Calculated properties

Within DFT-PBEsol, the band of the bend of OH bonded to Si (mixed with the rock of CH3 bonded to Si; 2 modes per cell) on α-cristobalite SiO$_{2}$(101) with a trimethylsiloxy grafting density of 2.4 nm⁻² and 2.4 OH groups per nm² (supercell cross-section 1.6 nm²) (remark: not checked against measurements; one of several forms of this termination; less sure, as it couples to atoms that were held; rough, from few k-points) is found to have an in-plane IR intensity per cell (x + y) of 120 km/mol.